Compound  System  Theory  Remark  Result
W(001)/Hf0.5Zr0.5O2/W(001) heterostructure with Hf0.5Zr0.5O2 in the orthorhombic phase  mean line of the regular W atoms inside the electrode in a stack  LAK ΔSCF on r²SCAN geometries  one small model of the interface  core-level W 4f7/2 binding energy (from the Fermi level, calibrated to one measured line) 31.01 eV
AlClF* → AlCl* + F* on Al/Ni-terminated NiAl(110)  -  optB88-vdW//rev-vdW-DF2  this method puts whole depositions too far uphill  reaction energy (each species adsorbed separately) 0.77 eV